Calculated properties

| crystal | case | method | remark | result |
|---|---|---|---|---|
| the gas-phase addition RuO4 + H2O → RuO3(OH)2 | - | r²SCAN-D4//ωB97X-D3(BJ) | not checked against measurements | ΔH‡ (298 K, singlet path, vs. separated reactants) 106.8 kJ/mol |
| the gas-phase reaction Si(nBu)(OMe)3 → SiH(OMe)3 + C4H8 | C4H8: 1-butene | CCSD(T)//PBE0-D3(BJ) | not checked against measurements | one-step activation enthalpy at 298 K 325.9 kJ/mol |
| the gas-phase silylation In(CH3)3 + SiH4 → In(SiH3)(CH3)2 + CH4 | - | PBE0-D3(BJ)//ωB97X-D3(BJ) | not checked against measurements | ΔH‡ (298 K, singlet path, vs. separated reactants) 127.7 kJ/mol |
| the gas-phase reaction Al(EtCp) → AlH + cyclo[C(CHCH3)CHCHCHCH] | - | RPBE//PBE0-D3(BJ) | the same calculation in ωB97M-V missed its lab check on main-group barriers; the saddle lies below the separated products | ΔH‡(298 K), single step 185.5 kJ/mol |
| gas-phase reaction V(OMe)4 → VH(OMe)3 + HCHO | - | r²SCAN-D4//PBE0-D3(BJ) | not checked against measurements; the saddle lies below the separated products | one-step activation enthalpy at 298 K 223.4 kJ/mol |
| gas-phase reaction WOCl4 + H2 → W(O)HCl3 + HCl | - | CCSD(T)//PBE0-D3(BJ) | not checked against measurements | enthalpy of activation at 298 K (one step, relative to separated reactants) 156.2 kJ/mol |
| gas-phase reaction MoOCl4 + SiF(OSiH3)3 → Mo(OSi(OSiH3)3)Cl4F | second reactant: a molecular model of a fluoride; surface modeled: silica | PW6B95-D3(BJ)//ωB97X-D3(BJ) | not checked against measurements | ΔH‡ (298 K, singlet path, vs. separated reactants) 108.8 kJ/mol |
| the gas-phase reaction SiH3(nBu) → SiH2 + butane | - | ωB97M-V//PBE0-D3(BJ) | this method missed its lab check | one-step activation enthalpy at 298 K 293.1 kJ/mol; ΔG^‡ for one step at 298 K, 1 bar 290 kJ/mol; ΔG^‡ for one step at 500 K, 1 bar 289 kJ/mol; ΔG^‡ for one step at 700 K, 1 bar 288 kJ/mol |
| the gas-phase reaction Ta(vinyl)Cl4 → TaHCl4 + C2H2 | - | CCSD(T)//PBE0-D3(BJ) | not checked against measurements; the saddle lies below the separated products | one-step activation enthalpy at 298 K 166.3 kJ/mol |
| gas-phase reaction SiMe3(OEt) + NH3 → SiMe3(NH2) + EtOH | - | PBE0-D3(BJ) | not checked against measurements; the barrier from the reactants' complex may be much higher | enthalpy of activation at 298 K (one step, relative to separated reactants) 133.0 kJ/mol; activation entropy at 298 K and 1 bar for a single step, relative to separated reactants -158 J/(mol K) |
| the gas-phase protolysis MoCl4 + CH3CH(CH3)OH → Mo(CH3CH(CH3)O)Cl3 + HCl | - | r²SCAN-D4//ωB97X-D3(BJ) | the same calculation in ωB97M-V missed its lab check on activation energies; the saddle lies below the separated products | TS enthalpy relative to isolated reactants (triplet surface, T = 298 K) -19.5 kJ/mol |
| gas-phase reaction Cd(OMe)2 → CdH(OMe) + HCHO | - | PBE0-D3(BJ) | not checked against measurements | one-step activation enthalpy at 298 K 142.7 kJ/mol; molar entropy of activation for one step at 298 K and 1 bar -9 J/(mol K) |